α-quartz SiO2 (space group P3_221), (V_Si + Sn_Si) complex, net spin 0 μB at charge -2 and 1 μB at charge -3 | DD-r²SCAN (remark: the same atoms are lower as another defect; a lower electronic state was found; it has rearranged away from the named sites; one charge is never the lowest (negative U); an unsure charge correction; one vibration describes it poorly; from an extrapolated curve; such values missed their lab check) | Huang–Rhys factor on the q = -3 potential energy surface, starting from the q = -2 structure: 52
4H-SiC, (F_i + Al_Si) complex, on the hexagonal site of Si, net spin 0 μB at charge 0 and 1 μB at charge -1, in a metastable form at charge 0 | HISS (remark: one charge is never the lowest (negative U); one vibration describes it poorly; from an extrapolated curve; such values missed their lab check) | Huang–Rhys factor on the q = -1 potential energy surface, starting from the q = 0 structure: 110